Formula, Functional, m_e* [m₀]
α-stannous oxide, r²SCAN, 0.26